Computed values

Al in place of Hf paired with a vacancy of O at the 180° domain wall on (100) in polar orthorhombic (Pca21) HfO2 (with the tetragonal pattern kept and the polar layers in register, charge +1, defect at (0, 0, 0) and (0.25, -0.25, -0.25) of the non-polar parent's cell, 3-fold O site, one defect per 51 Å² of wall) was studied in HSE06 on r2SCAN+rVV10 geometries (remark: not checked against measurements; the wall slides freely from some places; the fixed cell favours places midway through a step; the wall is held partway through a step, so it depends on the defects' spacing; uncorrected for its images' field, which can attract the wall), where its trapping energy of the defect at the domain wall, positive if attractive equals 0.218 eV. Within HSE06 on r2SCAN+rVV10 geometries, Hf substituting for Ti at the 180° domain wall on (100) in tetragonal BaTiO$_3$ (with a and b clamped to SrTiO3, charge 0, defect at (0.5, 0.5, 0.5) of the non-polar parent's cell, one defect per 65 Å² of wall) (remark: not checked against measurements) is found to have a trapping energy of the defect at the domain wall, positive if attractive of 0.027 eV and a magnitude of the energy change of the defect from one domain to the other of 0.000 eV. Within r2SCAN+rVV10, Sc in place of Al paired with O in place of N at the 180° domain wall on (21-30) in wurtzite AlN (an IDB* with a kink every 2½ cells, whose step moves those kinks, charge +1, defect at (0.333, 0.667, 0) and (0.333, 0.667, -0.5) of the non-polar parent's cell, one defect per 82 Å² of wall) (remark: not checked against measurements; uncorrected for its images' field, which can attract the wall) is found to have a trapping energy of the defect at the domain wall, positive if attractive of 0.086 eV and a magnitude of the energy change of the defect from one domain to the other of 0.297 eV. Within r2SCAN on r2SCAN+rVV10 geometries, Mg in place of Ti paired with a vacancy of O at the head-to-tail 90° domain wall on (101) in tetragonal PbTiO3 (charge 0, defect at (0.5, 0.5, 0.5) and (0.5, 0.5, 0) of the non-polar parent's cell, one defect per 89 Å² of wall) (remark: not checked against measurements) is found to have a trapping energy of the defect at the domain wall, positive if attractive of 0.340 eV and a magnitude of the energy change of the defect from one domain to the other of 0.106 eV. 180° domain wall on (010) in ferroelectric orthorhombic Pca2_1 Hf$_{0.5}$Zr$_{0.5}$O$_2$ with S substituted for O at the wall (with the tetragonal pattern reversed and the polar layers in register, which is locally Pbca, cations ordered in planes that alternate along c, charge 0, defect at (0.25, 0.75, 0.25) of the non-polar parent's cell, 3-fold O site, one defect per 53 Å² of wall) was studied in HSE06 on r2SCAN+rVV10 geometries (remark: not checked against measurements), where its trapping energy of the defect at the domain wall, positive if attractive equals 0.076 eV and its magnitude of the energy change of the defect from one domain to the other equals 0.000 eV. 180° domain wall on (010) in ferroelectric orthorhombic Pca2_1 Hf$_{0.5}$Zr$_{0.5}$O$_2$ with H substituted for O at the wall (with the tetragonal pattern kept and the polar layers in register, cations ordered in planes that alternate along c, charge +1, defect at (0.25, 0.75, 0.25) of the non-polar parent's cell, 3-fold O site, one defect per 53 Å² of wall) was studied in r2SCAN on r2SCAN+rVV10 geometries (remark: not checked against measurements; uncorrected for its images' field, which can attract the wall), where its trapping energy of the defect at the domain wall, positive if attractive equals 0.055 eV and its magnitude of the energy change of the defect from one domain to the other equals 0.018 eV. lanthanum substituted for hafnium at the head-to-tail 90° domain wall on the (011) plane of HfO$_2$ (space group Pca2_1) (a twin that exchanges b and c, by the operation (a,c,b), charge -1, defect at (0, 0, 0) of the non-polar parent's cell, one defect per 74 Å² of wall) was studied in HSE06 on r2SCAN+rVV10 geometries (remark: not checked against measurements; the periodic cell distorts the wall's potential step; the wall slides freely from some places; the wall is held partway through a step, so it depends on the defects' spacing; uncorrected for its images' field, which can attract the wall), where its trapping energy of the defect at the domain wall, positive if attractive equals 0.153 eV. Within PBEsol on r2SCAN+rVV10 geometries, 180° domain wall on (010) in ferroelectric orthorhombic Pca2_1 HfO$_2$ with N substituted for O at the wall (with the tetragonal pattern kept and the polar layers in register, charge -1, defect at (0.25, 0.75, 0.25) of the non-polar parent's cell, 3-fold O site, one defect per 53 Å² of wall) (remark: not checked against measurements; the wall is held partway through a step, so it depends on the defects' spacing; uncorrected for its images' field, which can attract the wall) is found to have a trapping energy of the defect at the domain wall, positive if attractive of 0.181 eV. an oxygen vacancy point defect sitting on the 180° wall between ferroelectric domains, wall plane (100), in the tetragonal phase of PbTiO$_3$ (with a and b clamped to SrTiO3, charge +2, defect at (0, 0.5, 0.5) of the non-polar parent's cell, one defect per 65 Å² of wall) was studied in LDA on r2SCAN+rVV10 geometries (remark: not checked against measurements; uncorrected for its images' field, which can attract the wall), where its trapping energy of the defect at the domain wall, positive if attractive equals 0.327 eV and its magnitude of the energy change of the defect from one domain to the other equals 0.002 eV. Within HSE06 on r2SCAN+rVV10 geometries, La in place of Hf paired with a vacancy of O at the 180° domain wall on (010) in polar orthorhombic (Pca21) Hf0.5Zr0.5O2 (with the tetragonal pattern reversed and the polar layers in register, which is locally Pbca, cations ordered in planes that alternate along c, charge +1, defect at (0, 0, 0) and (0.25, -0.25, 0.25) of the non-polar parent's cell, 3-fold O site, one defect per 53 Å² of wall) (remark: not checked against measurements; the defect's form is only metastable; uncorrected for its images' field, which can attract the wall) is found to have a trapping energy of the defect at the domain wall, positive if attractive of 0.063 eV and a magnitude of the energy change of the defect from one domain to the other of 0.001 eV. Within PBEsol on r2SCAN+rVV10 geometries, wurtzite AlN with Si replacing Al at the 180° domain wall on (10-10) (the zigzag inversion boundary IDB*, at +2% biaxial strain across the polar axis, charge +1, one defect per 93 Å² of wall) (remark: not checked against measurements; uncorrected for its images' field, which can attract the wall) is found to have a trapping energy of the defect at the domain wall, positive if attractive of 0.075 eV and a magnitude of the energy change of the defect from one domain to the other of 0.000 eV. Within r2SCAN on r2SCAN+rVV10 geometries, Sn in place of Nb at the 180° domain wall on (11-20) in R3c LiNbO3 (the Y wall, charge -1, defect at (0, 0, 0) of the non-polar parent's rhombohedral cell, one defect per 82 Å² of wall) (remark: not checked against measurements; uncorrected for its images' field, which can attract the wall) is found to have a trapping energy of the defect at the domain wall, positive if attractive of 0.146 eV and a magnitude of the energy change of the defect from one domain to the other of 0.000 eV. Within r2SCAN+rVV10, wurtzite GaN with As replacing N at the 180° domain wall on (10-10) (the zigzag inversion boundary IDB*, charge 0, one defect per 99 Å² of wall) (remark: not checked against measurements) is found to have a trapping energy of the defect at the domain wall, positive if attractive of 0.025 eV and a magnitude of the energy change of the defect from one domain to the other of 0.000 eV. wurtzite AlN with a nitrogen vacancy at a 180° domain wall on the (10-10) plane (the zigzag inversion boundary IDB*, at -2% biaxial strain across the polar axis, charge +1, one defect per 92 Å² of wall) was studied in PBEsol on r2SCAN+rVV10 geometries (remark: not checked against measurements; uncorrected for its images' field, which can attract the wall), where its trapping energy of the defect at the domain wall, positive if attractive equals 0.244 eV and its magnitude of the energy change of the defect from one domain to the other equals 0.000 eV. an O-site vacancy at the (010)-plane 180° domain wall in Pca2₁ orthorhombic Hf$_{0.5}$Zr$_{0.5}$O$_2$ (with the tetragonal pattern kept and the polar layers in register, cations ordered in planes that alternate along c, charge +2, defect at (0.25, 0.75, 0.25) of the non-polar parent's cell, 3-fold O site, one defect per 53 Å² of wall) was studied in r2SCAN+rVV10 (remark: not checked against measurements; the wall slides freely from some places; the wall is held partway through a step, so it depends on the defects' spacing; uncorrected for its images' field, which can attract the wall), where its trapping energy of the defect at the domain wall, positive if attractive equals 0.584 eV. Within HSE06 on r2SCAN+rVV10 geometries, N in place of O at the 180° domain wall on (100) in polar orthorhombic (Pca21) ZrO2 (with the tetragonal pattern reversed and the polar layers in register, charge -1, defect at (0.25, 0.75, 0.25) of the non-polar parent's cell, 3-fold O site, one defect per 51 Å² of wall) (remark: not checked against measurements; the wall slides freely from some places; uncorrected for its images' field, which can attract the wall) is found to have a trapping energy of the defect at the domain wall, positive if attractive of 0.031 eV. 180° domain wall on (010) in ferroelectric orthorhombic Pca2_1 Hf$_{0.5}$Zr$_{0.5}$O$_2$ with N substituted for O at the wall (with the tetragonal pattern kept and the polar layers in register, cations ordered in planes that alternate along c, charge -1, defect at (0.25, 0.25, 0.25) of the non-polar parent's cell, 4-fold O site, one defect per 53 Å² of wall) was studied in r2SCAN on r2SCAN+rVV10 geometries (remark: not checked against measurements; uncorrected for its images' field, which can attract the wall), where its trapping energy of the defect at the domain wall, positive if attractive equals 0.004 eV and its magnitude of the energy change of the defect from one domain to the other equals 0.005 eV. Al_Hf–V_O complex at the 180° (010) domain wall in orthorhombic Pca2_1 Hf$_{0.5}$Zr$_{0.5}$O$_2$ (with the tetragonal pattern kept and the polar layers in register, cations ordered in planes that alternate along c, charge +1, defect at (0, 0, 0) and (0.25, -0.25, 0.25) of the non-polar parent's cell, 3-fold O site, one defect per 53 Å² of wall) was studied in PBEsol on r2SCAN+rVV10 geometries (remark: not checked against measurements; the defect partly reverses its neighbours; the wall slides freely from some places; uncorrected for its images' field, which can attract the wall), where its trapping energy of the defect at the domain wall, positive if attractive equals 0.284 eV. Within LDA on r2SCAN+rVV10 geometries, wurtzite ZnO with Si replacing Zn at the 180° domain wall on (21-30) (an IDB* with a kink every 2½ cells, whose step moves those kinks, charge +2, one defect per 89 Å² of wall) (remark: not checked against measurements; uncorrected for its images' field, which can attract the wall) is found to have a trapping energy of the defect at the domain wall, positive if attractive of 0.188 eV and a magnitude of the energy change of the defect from one domain to the other of 0.001 eV. the Ti-site Fe dopant–oxygen vacancy complex at the 180° (100) domain wall in tetragonal PbTiO$_3$ (with a and b clamped to SrTiO3, charge +1, defect at (0.5, 0.5, 0.5) and (0.5, 0.5, 0) of the non-polar parent's cell, one defect per 65 Å² of wall) was studied in PBEsol on r2SCAN+rVV10 geometries (remark: not checked against measurements; the defect partly reverses its neighbours; uncorrected for its images' field, which can attract the wall), where its trapping energy of the defect at the domain wall, positive if attractive equals 0.161 eV and its magnitude of the energy change of the defect from one domain to the other equals 0.099 eV. Within r2SCAN on r2SCAN+rVV10 geometries, Y_Zr–V_O complex at the 180° (100) domain wall in orthorhombic Pca2_1 ZrO$_2$ (with the tetragonal pattern reversed and the polar layers in register, charge +1, defect at (0, 0, 0) and (-0.25, -0.25, 0.25) of the non-polar parent's cell, 3-fold O site, one defect per 51 Å² of wall) (remark: not checked against measurements; the wall slides freely from some places; the wall is held partway through a step, so it depends on the defects' spacing; uncorrected for its images' field, which can attract the wall) is found to have a trapping energy of the defect at the domain wall, positive if attractive of 1.083 eV. gadolinium substituted for hafnium at the head-to-tail 90° domain wall on the (011) plane of HfO$_2$ (space group Pca2_1) (a twin that exchanges b and c, by the operation (a,c,b), charge -1, defect at (0, 0, 0) of the non-polar parent's cell, one defect per 74 Å² of wall) was studied in PBEsol on r2SCAN+rVV10 geometries (remark: not checked against measurements; the periodic cell distorts the wall's potential step; the wall slides freely from some places; uncorrected for its images' field, which can attract the wall), where its trapping energy of the defect at the domain wall, positive if attractive equals 0.037 eV. Zn in place of Li at the 180° domain wall on (11-20) in R3c LiNbO3 (the Y wall, charge +1, defect at (0.25, 0.25, 0.25) of the non-polar parent's rhombohedral cell, one defect per 82 Å² of wall) was studied in LDA on r2SCAN+rVV10 geometries (remark: not checked against measurements; uncorrected for its images' field, which can attract the wall), where its trapping energy of the defect at the domain wall, positive if attractive equals 0.005 eV and its magnitude of the energy change of the defect from one domain to the other equals 0.004 eV. Within LDA on r2SCAN+rVV10 geometries, Y in place of Hf paired with a vacancy of O at the 180° domain wall on (010) in polar orthorhombic (Pca21) Hf0.5Zr0.5O2 (with the tetragonal pattern reversed and the polar layers in register, which is locally Pbca, cations ordered in planes that alternate along c, charge +1, defect at (0, 0, 0) and (0.25, -0.25, 0.25) of the non-polar parent's cell, 3-fold O site, one defect per 53 Å² of wall) (remark: not checked against measurements; uncorrected for its images' field, which can attract the wall) is found to have a trapping energy of the defect at the domain wall, positive if attractive of 0.031 eV and a magnitude of the energy change of the defect from one domain to the other of 0.000 eV. Within LDA on r2SCAN+rVV10 geometries, Sc in place of Al paired with Sc in place of Al at the 180° domain wall on (11-20) in wurtzite AlN (the armchair inversion boundary, charge 0, defect at (0.333, 0.667, 0) and (-0.667, -0.333, 0) of the non-polar parent's cell, one defect per 107 Å² of wall) (remark: not checked against measurements) is found to have a trapping energy of the defect at the domain wall, positive if attractive of 0.056 eV and a magnitude of the energy change of the defect from one domain to the other of 0.000 eV. a vacancy of Li at the 180° domain wall on (11-20) in R3c LiNbO3 (the Y wall, charge -1, defect at (0.25, 0.25, 0.25) of the non-polar parent's rhombohedral cell, one defect per 82 Å² of wall) was studied in LDA on r2SCAN+rVV10 geometries (remark: not checked against measurements; uncorrected for its images' field, which can attract the wall), where its trapping energy of the defect at the domain wall, positive if attractive equals 0.085 eV and its magnitude of the energy change of the defect from one domain to the other equals 0.004 eV. wurtzite AlN with Ca replacing Al at the 180° domain wall on (10-10) (the zigzag inversion boundary IDB*, charge -1, one defect per 93 Å² of wall) was studied in HSE06 on r2SCAN+rVV10 geometries (remark: not checked against measurements; uncorrected for its images' field, which can attract the wall), where its trapping energy of the defect at the domain wall, positive if attractive equals 0.138 eV and its magnitude of the energy change of the defect from one domain to the other equals 0.000 eV. wurtzite GaN with Yb replacing Ga at the 180° domain wall on (10-10) (the zigzag inversion boundary IDB*, charge 0, one defect per 99 Å² of wall) was studied in LDA on r2SCAN+rVV10 geometries (remark: not checked against measurements), where its trapping energy of the defect at the domain wall, positive if attractive equals 0.123 eV and its magnitude of the energy change of the defect from one domain to the other equals 0.000 eV. (Mg_Zn, V_O) defect pair at the 180° domain wall parallel to (21-30) in hexagonal wurtzite ZnO (an IDB* with a kink every 2½ cells, whose step moves those kinks, charge 0, defect at (0.333, 0.667, 0) and (0.333, 0.667, -0.5) of the non-polar parent's cell, one defect per 89 Å² of wall) was studied in r2SCAN on r2SCAN+rVV10 geometries (remark: not checked against measurements), where its trapping energy of the defect at the domain wall, positive if attractive equals 0.101 eV and its magnitude of the energy change of the defect from one domain to the other equals 0.458 eV. Within r2SCAN on r2SCAN+rVV10 geometries, Al_Zr–V_O complex at the 180° (100) domain wall in orthorhombic Pca2_1 ZrO$_2$ (with the tetragonal pattern kept and the polar layers in register, charge +1, defect at (0, 0, 0) and (0.25, -0.25, 0.25) of the non-polar parent's cell, 3-fold O site, one defect per 51 Å² of wall) (remark: not checked against measurements; the defect partly reverses its neighbours; the wall slides freely from some places; the fixed cell favours places midway through a step; uncorrected for its images' field, which can attract the wall) is found to have a trapping energy of the defect at the domain wall, positive if attractive of 0.171 eV. Within r2SCAN on r2SCAN+rVV10 geometries, Gd in place of Al at the 180° domain wall on (21-30) in wurtzite AlN (an IDB* with a kink every 2½ cells, whose step moves those kinks, charge 0, one defect per 82 Å² of wall) (remark: not checked against measurements; a deeper place may be missing) is found to have a trapping energy of the defect at the domain wall, positive if attractive of 0.058 eV. Within PBEsol on r2SCAN+rVV10 geometries, 180° domain wall on (010) in ferroelectric orthorhombic Pca2_1 HfO$_2$ with Ti substituted for Hf at the wall (with the tetragonal pattern reversed and the polar layers in register, which is locally Pbca, charge 0, defect at (0, 0, 0) of the non-polar parent's cell, one defect per 53 Å² of wall) (remark: not checked against measurements) is found to have a trapping energy of the defect at the domain wall, positive if attractive of -0.001 eV and a magnitude of the energy change of the defect from one domain to the other of 0.000 eV.